Calculated properties

Ti6AsSe8 [R-3] / r2SCAN / magnetic moment: 0.00 μB per atom
triclinic CuMoO₃ [P1̄] / r2SCAN / magnetic moment: 0.00 μB per atom
monoclinic FeGa₂Al [P2/m] / r2SCAN / volume: 15.4 Å³ per atom
rhombohedral Ti₂Mo₃Al₅ [R3̄m] / r2SCAN / density: 5.60 g/cm³ / energy above competing phases: 147 meV/atom / cohesive energy: 4.66 eV/atom / states at Fermi level: 0.60 per eV per atom
monoclinic SbSe₃ [C2] / r2SCAN+rVV10 / magnetic moment: 0.00 μB per atom
Sc2CrMoN4 [C2] / HSE06 / calculated band gap: 1.23 eV
MgV2O3 [I4/mmm] / r2SCAN+U / calculated band gap: 2.04 eV
BaCaGe [Pnma] / r2SCAN / magnetic moment: 0.00 μB per atom
monoclinic GaSiO₂ [C2] / r2SCAN / volume: 15.4 Å³ per atom
triclinic HoCCl₆ [P1̄] / r2SCAN+rVV10 (remark: 4f moments left out) / magnetic moment: 0.00 μB per atom
trigonal YGa₃N₄ [P3m1] / r2SCAN / magnetic moment: 0.00 μB per atom
triclinic NiTeSe₅ [P1] / r2SCAN+rVV10 / calculated least direct gap: 0.34 eV